Calculated properties

| compound | space group | functional | reflectance at 450 nm [%] | reflectance at 550 nm [%] | reflectance at 633 nm [%] | reflectance at 650 nm [%] |
|---|---|---|---|---|---|---|
| MgHfPt2Al2 | P-3m1 | r²SCAN | 45 | 50 | 49 | 49 |
| FeCo2 | P4/mmm | r²SCAN | 51 | 50 | 51 | 52 |
| Ti5AlSb2 | I4/mcm | r²SCAN | 42 | 45 | 49 | 50 |
| Ca2Au15Sb2 | R-3m | r²SCAN | 53 | 59 | 66 | 67 |
| SrCa2SiO | P4/mmm | r²SCAN | 36 | 33 | 33 | 33 |
| La2Ir4InSi3 | P-4m2 | r²SCAN | 43 | 50 | 49 | 50 |
| ZrIrPdZn | I-4m2 | r²SCAN | 54 | 50 | 52 | 52 |
| LaAu6In | Pmm2 | r²SCAN | 51 | 65 | 71 | 72 |